Simulation summary

gas-phase dissociative electron attachment e⁻ + SiF4(NMe3) → SiF3(NMe3)⁻ (as loosely held pieces) + F; ωB97M-V//ωB97X-D3(BJ) (remark: not checked against measurements); thermodynamic threshold (T = 0 K): 4.78 eV
W (110), bare, reaction triazole → C2H2N3* + H* (by N-H scission; triazole = 1,2,4-triazole), 1.13 nm² cell, gas at 10 Pa; transition-state theory on optB88-vdW//r2SCAN+rVV10 (remark: r2SCAN+rVV10 missed its lab check on sticking probabilities; with estimated vibrations); log₁₀ of the net reaction rate per surface site (s⁻¹) at 150 °C, side reactions ignored: 0.8; log₁₀ of the net reaction rate per surface site (s⁻¹) at 250 °C, side reactions ignored: 3.3; log₁₀ of the net reaction rate per surface site (s⁻¹) at 350 °C, side reactions ignored: 4.3; log₁₀ of the net reaction rate per surface site (s⁻¹) at 450 °C, side reactions ignored: 4.4
zinc blende SiGe, vacancy-Ga pair (V_Si–Ga_Si), an ordered alloy, net spin 0 μB at charge -1 and 1 μB at charge -2; DD-r2SCAN (remark: the same atoms are lower as another defect; the spin is unsure; the pair isn't bound at some charges; such values missed their lab check); energy released on relaxing charge state -1 from the equilibrium geometry of charge state -2 to its own: 0.09 eV; Huang-Rhys parameter for charge state -1, from the relaxed geometry of charge state -2: 6.6; effective phonon frequency ħΩ for charge state -1 in the -1/-2 configuration coordinate diagram: 13 meV; energy released on relaxing charge state -2 from the equilibrium geometry of charge state -1 to its own: 0.10 eV; Huang-Rhys parameter for charge state -2, from the relaxed geometry of charge state -1: 7.4; effective phonon frequency ħΩ for charge state -2 in the -1/-2 configuration coordinate diagram: 14 meV
RuCl2(CO)3 adsorbate on RuAl(100), Al-terminated; detailed balance with unit sticking on r2SCAN+rVV10//rev-vdW-DF2 (remark: the same calculation in rev-vdW-DF2 missed its lab check on binding energies; some starts fell apart, so it may be short-lived); log10 k_des (s⁻¹) at 200 °C: -30.1; log10 k_des (s⁻¹) at 300 °C: -21.7; log10 k_des (s⁻¹) at 400 °C: -15.9